Simulation summary

PBE0 predicts that NaICl2 (C2/c) has a computed direct band gap of 3.550 eV.